DFT results

formula  symmetry  method  result
cubic Na6NiCl8  Fm-3m  r²SCAN+U  ΔE_f -1.9 eV atom⁻¹
trigonal Ba3Bi2Si3O12  P-3  HSEsol  calculated E_g (direct) 4.58 eV; calculated SOC-corrected band gap 4.05 eV; crystallographic density D_x 5.82 g/cm³; signed distance to the hull of all other phases (positive above) 42 meV per atom